Simulation summary

Si (P6₃/mmc, No. 194), substitutional bismuth atom occupying the silicon site at the (0001) stacking fault of type I3 (T2), defect charge of +1 by r2SCAN (VASP) (remark: not checked against measurements) -> ΔE_seg (site adjacent to the fault plane, nearest position, negative = segregation favored) -0.012 eV
Au (Fm3̄m, No. 225), Cu replacing Au at the peak of the γ-surface path for a 1/6[112̄] displacement on (111) by RPBE on r2SCAN geometries (remark: not checked against measurements) -> ΔE_seg (site adjacent to the fault plane, nearest position, negative = segregation favored) 0.043 eV, segregation energy at the lowest-energy site near the fault (negative = bound) 0.000 eV
Ru (P6₃/mmc, No. 194), V replacing Ru at the peak of the γ-surface path for a 1/3[11̄00] displacement on (0001) by r2SCAN (remark: not checked against measurements; the reference site may not be converged) -> ΔE_seg (site adjacent to the fault plane, nearest position, negative = segregation favored) -0.130 eV, change in fault energy per 1% of sites, estimated for a dilute random solid solution -8.4 mJ/m²
GaAs (F-43m), Ti on Ga's site at the antiphase boundary on (110), after sliding sideways from the ideal structure, charge +1 by r2SCAN (VASP) (remark: not checked against measurements) -> ΔE_seg (site adjacent to the fault plane, nearest position, negative = segregation favored) 0.604 eV, segregation energy at the lowest-energy site near the fault (negative = bound) -0.041 eV
Ni-terminated δ-Ni₂Si(100) with Pt substituted for one Ni atom 0.7 Å below the surface, indexed with b < a < c by rev-vdW-DF2 (remark: this method missed its lab check on pure metals) -> E_seg (vs. equivalent site 3.8 Å deep, negative when this site is preferred) -0.43 eV
Al (Fm-3m), Mn on Al's site at the coherent twin boundary on (111) by r2SCAN (remark: not checked against measurements; the reference site may not be converged) -> ΔE_seg (site adjacent to the fault plane, nearest position, negative = segregation favored) 0.022 eV, segregation energy at the lowest-energy site near the fault (negative = bound) 0.019 eV
SiC (P6₃mc, No. 186), Hf_Si at a single Shockley stacking fault (1SSF) of type (4,2) on (0001), 6H polytype, Zhdanov notation read towards the Si face, charge state 0 by PBEsol on r2SCAN geometries (remark: not checked against measurements) -> ΔE_seg (site adjacent to the fault plane, nearest position, negative = segregation favored) 0.143 eV, segregation energy at the lowest-energy site near the fault (negative = bound) -0.010 eV
substitutional B at a site 1.2 Å below the Cu(110) surface, B does not stay on-site when relaxed by RPBE on rescaled rev-vdW-DF2 geometries (remark: the same calculation in rev-vdW-DF2 missed its lab check on pure metals; a whole plane shifted sideways, so it may depend on the slab's size; reference state: a whole plane shifted sideways, so it may depend on the slab's size) -> E_seg (vs. equivalent site 3.7 Å deep, negative when this site is preferred) -0.45 eV
C in place of one Ta atom 0.8 Å below the Si-terminated TaSi2(10-12) surface, C relaxes off the site by BEEF-vdW on rescaled rev-vdW-DF2 geometries (remark: the same calculation in rev-vdW-DF2 missed its lab check on pure metals; metastable, as a structure with a displaced host atom lies over 1 eV lower; reference state: a host atom moved far off its site; reference state: metastable, as the impurity lies lower away from the site) -> E_seg (vs. equivalent site 4.2 Å deep, negative when this site is preferred) -1.59 eV
Al₃Sc (Pm3̄m, No. 221), titanium on an aluminum site at an antiphase domain boundary lying on (111), fault vector 1/2[11̄0] by r2SCAN (remark: not checked against measurements) -> ΔE_seg (site adjacent to the fault plane, nearest position, negative = segregation favored) -0.039 eV, segregation energy at the lowest-energy site near the fault (negative = bound) -1.107 eV, change in fault energy per 1% of sites, estimated for a dilute random solid solution -11.5 mJ/m²
C (Fd3̄m, No. 227), Al substituting for C at the (111) coherent twin boundary, defect charge of -1 by r2SCAN (remark: not checked against measurements) -> ΔE_seg (site adjacent to the fault plane, nearest position, negative = segregation favored) -0.260 eV, segregation energy at the lowest-energy site near the fault (negative = bound) -0.337 eV
Ti (P6₃/mmc, No. 194), Sn solute atom at an Ti lattice site near the I2 SF on (0001) by r2SCAN (remark: not checked against measurements; this method probably overstates the magnetism) -> ΔE_seg (site adjacent to the fault plane, nearest position, negative = segregation favored) -0.431 eV
AlN (P6₃mc, No. 186), Y substituting for Al at a prismatic stacking fault (PSF) on (112̄0), shift vector 1/2[11̄01], supercell charge 0 by HSE06 on r2SCAN geometries (remark: not checked against measurements) -> ΔE_seg (site adjacent to the fault plane, nearest position, negative = segregation favored) -0.500 eV
Mo (Im3̄m, No. 229), Pt substituting for Mo at the (112) coherent twin boundary by RPBE on r2SCAN geometries (remark: not checked against measurements) -> ΔE_seg (site adjacent to the fault plane, nearest position, negative = segregation favored) -0.547 eV, segregation energy at the lowest-energy site near the fault (negative = bound) -0.587 eV
Sb_Zr in ZrSi₂(021) (Si-terminated, site depth 4.3 Å), axes c < a < b by RPBE on rescaled rev-vdW-DF2 geometries (remark: the same calculation in rev-vdW-DF2 missed its lab check on pure metals; reference state: metastable, as a structure with a displaced host atom lies lower) -> E_seg (vs. equivalent site 4.6 Å deep, negative when this site is preferred) 0.20 eV
GaP (F4̄3m, No. 216), Mn substituting for Ga at the (111) coherent twin boundary, rotational twin, charge state -1 by PBEsol on r2SCAN geometries (remark: not checked against measurements) -> dopant segregation energy at the site closest to the fault plane, taken from the side of the polar fault with the lower dopant energy, negative values meaning segregation is favored -0.014 eV
Zr (P63/mmc), V on Zr's site at the I2 stacking fault on (0001) by PBEsol on r2SCAN geometries (remark: not checked against measurements; this method finds another magnetic state) -> ΔE_seg (site adjacent to the fault plane, nearest position, negative = segregation favored) -0.042 eV, segregation energy at the lowest-energy site near the fault (negative = bound) -0.077 eV
W (Im3̄m, No. 229), Bi replacing W at the peak of the γ-surface path for a 1/2[111̄] displacement on (112) by PBEsol on r2SCAN geometries (remark: not checked against measurements) -> ΔE_seg (site adjacent to the fault plane, nearest position, negative = segregation favored) -1.634 eV
InSb (F4̄3m, No. 216), substitutional As on the Sb site at the (111) intrinsic stacking fault, defect charge of 0 by PBEsol on rescaled r2SCAN geometries (VASP) (remark: not checked against measurements) -> ΔE_seg (site adjacent to the fault plane, nearest position, negative = segregation favored) 0.011 eV, segregation energy at the lowest-energy site near the fault (negative = bound) 0.008 eV
Rh (Fm3̄m, No. 225), interstitial H atom at a coherent twin interface on the (111) plane by PBEsol on r2SCAN geometries (remark: not checked against measurements) -> segregation energy at the lowest-energy site in the fault (negative = bound) 0.016 eV
InN (P6₃mc, No. 186), Te_N at the (0001) I1 stacking fault, defect charge of +1 by HSE06 on r2SCAN geometries (remark: not checked against measurements) -> dopant segregation energy at the site closest to the fault plane, taken from the side of the polar fault with the lower dopant energy, negative values meaning segregation is favored -0.046 eV, dopant segregation energy at the most favorable site near the fault, taken from the side of the polar fault with the lower dopant energy, negative values meaning segregation is favored -0.070 eV
In in place of one Ir atom 0.8 Å below the Si-terminated IrSi(011) surface, axes b < a < c, In relaxes off the site by RPBE on rescaled rev-vdW-DF2 geometries (remark: the same calculation in rev-vdW-DF2 missed its lab check on pure metals; reference state: a whole plane shifted sideways, so it may depend on the slab's size) -> E_seg (vs. equivalent site 3.5 Å deep, negative when this site is preferred) -1.25 eV
W substituting for one Sc atom at a depth of 2.6 Å in Sc-terminated ScSi(010), axes c < a < b by rev-vdW-DF2 (remark: this method missed its lab check on pure metals; run without spin, though it may be magnetic; reference state: run without spin, though it may be magnetic) -> E_seg (vs. equivalent site 4.8 Å deep, negative when this site is preferred) 0.18 eV
Ag (Fm-3m), interstitial N at the intrinsic stacking fault on (111) by r2SCAN (VASP) (remark: not checked against measurements) -> segregation energy at the lowest-energy site in the fault (negative = bound) -0.192 eV
F in place of one Co atom 0.1 Å below the Co/Si-terminated CoSi(100) surface, F relaxes off the site by r2SCAN+rVV10 on rescaled rev-vdW-DF2 geometries (remark: the same calculation in rev-vdW-DF2 missed its lab check on pure metals; the slab may have a lower magnetic state; metastable, as the impurity lies lower away from the site) -> E_seg (vs. equivalent site 4.3 Å deep, negative when this site is preferred) -4.14 eV
AlSb (F4̄3m, No. 216), substitutional Sn on the Sb site at the (111) intrinsic stacking fault, defect charge of -1 by PBEsol on rescaled r2SCAN geometries (VASP) (remark: not checked against measurements; uncertain by about 0.005 eV from the potential step across the fault) -> dopant segregation energy at the site closest to the fault plane, taken from the side of the polar fault with the lower dopant energy, negative values meaning segregation is favored 0.008 eV, dopant segregation energy at the most favorable site near the fault, taken from the side of the polar fault with the lower dopant energy, negative values meaning segregation is favored 0.004 eV
Nb (Im3̄m, No. 229), La replacing Nb at the peak of the γ-surface path for a 1/2[11̄1] displacement on (110) by RPBE on r2SCAN geometries (remark: not checked against measurements) -> ΔE_seg (site adjacent to the fault plane, nearest position, negative = segregation favored) -0.474 eV
Pt (Fm3̄m, No. 225), substitutional Ti on the Pt site at the (111) intrinsic stacking fault by RPBE on r2SCAN geometries (remark: not checked against measurements) -> ΔE_seg (site adjacent to the fault plane, nearest position, negative = segregation favored) -0.021 eV, segregation energy at the lowest-energy site near the fault (negative = bound) -0.056 eV
TiSi₂ (Fddd, No. 70), Cr substituting for Ti at the (001) stacking fault, 1/4[110] translation, with b the shortest axis and c the longest by RPBE on r2SCAN geometries (remark: not checked against measurements) -> ΔE_seg (site adjacent to the fault plane, nearest position, negative = segregation favored) -0.035 eV, segregation energy at the lowest-energy site near the fault (negative = bound) -0.054 eV
CdSe (P6₃mc, No. 186), Mn solute atom at an Cd lattice site near the I2 SF on (0001), defect charge of 0 by PBEsol on r2SCAN geometries (remark: not checked against measurements) -> ΔE_seg (site adjacent to the fault plane, nearest position, negative = segregation favored) 0.004 eV, segregation energy at the lowest-energy site near the fault (negative = bound) 0.002 eV
WSi₂ (I4/mmm, No. 139), Ti substituting for W at the (110) stacking fault, fault vector 1/4[11̄1] by PBEsol on r2SCAN geometries (remark: not checked against measurements) -> ΔE_seg (site adjacent to the fault plane, nearest position, negative = segregation favored) -0.305 eV
Ir (Fm3̄m, No. 225), Ti replacing Ir at the peak of the γ-surface path for a 1/6[112̄] displacement on (111) by PBEsol on r2SCAN geometries (remark: not checked against measurements) -> ΔE_seg (site adjacent to the fault plane, nearest position, negative = segregation favored) 0.008 eV, segregation energy at the lowest-energy site near the fault (negative = bound) -0.153 eV